Simulation summary

When a (110) slab of La2ScAg (P4mm, No. 99) (20.1 Å film) is calculated with r2SCAN+SOC, the E_vac − E_F is 2.95 eV. When the (010) surface of La3Al3Si (Imm2) (4.4 Å film) is calculated with DFT-LDA, the E_vac − E_F is 3.14 eV. We ran DFT (r2SCAN) on a (100) slab of VPd (P4/nmm, No. 129) (9.2 Å film) (remark: doubtful: the cells may be in different spin or electronic states, so their differences needn't come from the stated change) and found that its E_vac − E_F is 4.12 eV. We ran DFT (PBEsol) on a (100) slab of Ca2Rh2Sb (C2/c, No. 15) (9.6 Å film) and found that its E_vac − E_F is 3.37 eV. When a thin film exposing the (100) face of IrO2 (about 9 Å thick, with S for the outermost O) is calculated with DFT (PBEsol), the E_vac − E_F is 5.38 eV. When a (001) slab of Pd5AuAl6 (P2/m, No. 10) (19.5 Å film) is calculated with hybrid DFT (HSE06), the E_vac − E_F is 4.84 eV. When the (10-10) surface of Sc3Ru2IrAl3 (P-62m) (17.6 Å film) is calculated with DFT (PBEsol), the E_vac − E_F is 3.51 eV. We ran DFT (PBEsol) on a (010) slab of Y3RhNi (P21/m, No. 11) (7.9 Å film) and found that its E_vac − E_F is 3.11 eV. We ran PBEsol+SOC on a (001) slab of Fe3Pt2Pd (P2/m, No. 10) (6.5 Å film) and found that its E_vac − E_F is 5.12 eV. When a (11-20) slab of BaRhAg2In4 (R-3m, No. 166) (11.5 Å film) is calculated with DFT (r2SCAN), the E_vac − E_F is 3.72 eV. We ran BLYP on a (100) slab of Ni2CuIn (I-4m2, No. 119) (9.3 Å film) and found that its E_vac − E_F is 4.17 eV. We ran mBEEF on a thin film exposing the (110) face of Ca5ZnIn4 (about 8 Å thick, with Tl for the outermost In) and found that its E_vac − E_F is 3.49 eV. We ran hybrid DFT (HSE06) on a (110) slab of UAu2Al2 (Cmme, No. 67) (4.3 Å film) (remark: not the ground state) and found that its E_vac − E_F is 4.10 eV. We ran DFT (PBEsol) on a (0001) film of Ru2IrO6 (about 8 Å thick ({111} on the underlying cubic axes)) and found that its E_vac − E_F is 5.36 eV. When the (100) surface of BaAu3Si (I4mm) (4.7 Å film) is calculated with DFT (r2SCAN), the E_vac − E_F is 3.31 eV. When a (010) slab of Ti4Fe2As3 (Amm2, No. 38) (5.5 Å film) is calculated with DFT (r2SCAN) (remark: doubtful), the E_vac − E_F is 3.84 eV. When the (10-10) surface of MgRuAs (P-62m) (17.3 Å film) is calculated with DFT-LDA, the E_vac − E_F is 4.43 eV. We ran rev-vdW-DF2 on the (11-20) surface of TaNbCN (P3m1) (7.4 Å film) and found that its E_vac − E_F is 4.52 eV. When the (100) surface of Pd4AuIn (C2/m) (4.2 Å film) is calculated with r2SCAN+SOC, the E_vac − E_F is 4.42 eV. When the (110) surface of LiTaIrAl (F-43m) (6.5 Å film) is calculated with DFT (PBEsol), the E_vac − E_F is 3.89 eV. When the (100) surface of BaMnFeP2 (I-4m2) (5.7 Å film) is calculated with r2SCAN+rVV10, the E_vac − E_F is 3.24 eV. When a (0001) slab of Fe3Ni (R-3m, No. 166) (4.8 Å film) is calculated with DFT (PBEsol), the E_vac − E_F is 4.28 eV. We ran DFT (PBEsol) on a (100) slab of HfNb4N5 (I4/m, No. 87) (10.5 Å film) and found that its E_vac − E_F is 3.35 eV. When a (100) slab of Sr2Pt2Pd2P3 (I-4m2, No. 119) (8.3 Å film) is calculated with r2SCAN+D3(BJ)-ATM, the E_vac − E_F is 3.88 eV. We ran hybrid DFT (HSE06) on a sheet of CaGe2P2 (R-3m) (2 layers) (remark: doubtful) and found that its E_vac − E_F is 3.69 eV. We ran DFT (PBEsol) on the (001) surface of TiAl12 (Im-3) (7.6 Å film) and found that its E_vac − E_F is 4.19 eV. We ran hybrid DFT (HSE06) on a (10-11) slab of Ir2Cu3 (R-3m, No. 166) (4.6 Å film) and found that its E_vac − E_F is 4.84 eV. We ran DFT (r2SCAN) on a (110) slab of Y3Ag2Al (P4/mmm, No. 123) (7.5 Å film) and found that its E_vac − E_F is 3.44 eV. When a (11-20) slab of Au3AgZn4 (R-3m, No. 166) (4.4 Å film) is calculated with hybrid DFT (HSE06), the E_vac − E_F is 4.46 eV. When a (10-10) slab of ZrAgAl (P-62m, No. 189) (5.9 Å film) is calculated with DFT (r2SCAN), the E_vac − E_F is 3.75 eV. When a (110) slab of TiAu2Al (P4/mmm, No. 123) (6.5 Å film) is calculated with DFT (PBEsol), the E_vac − E_F is 4.47 eV. We ran DFT (r2SCAN) on a (11-20) slab of TiTaCN (R3m, No. 160) (7.7 Å film) and found that its E_vac − E_F is 3.53 eV.